* Ba₂ZnSn in No. 225: SevenNet-0 (machine-learned potential) (remark: without LO-TO splitting) highest Γ-point phonon frequency 59 cm-1
* MgCdSSe in No. 156, under 3 GPa: AM05 average volume per atom 24.6 Å³ per atom
* BeCu₂SnTe₄ in No. 82: HLE17 mh* (harmonic average over directions) 0.208 m_0
* Sc2TiGeO7 in Cm: rigid-ion Morse (force field) incompressibility 151 GPa
* AlSnTe₃ in No. 162, biaxially strained by -1% in the (0001) plane: r2SCAN+rVV10 (remark: without LO-TO splitting) highest Γ-point phonon frequency 285 cm-1
* IrAgCuGa in F-43m: DFT-PBEsol density of states N(E) averaged over approximately EF ± 0.2 eV 0.368 states/eV per atom, mean Fermi velocity ⟨vF⟩ 7.377 10⁵ m/s, Drude ħω_p (rms average over x, y and z) 6.702 eV, ρ × λ (directional average) 9.129 10⁻¹⁶ Ω m²
* NbPd in No. 129: DFT-PBEsol computed Eg 0.00 eV
* MgTiIrIn in F-43m: DFT-r2SCAN average volume per atom 16.6 Å³ per atom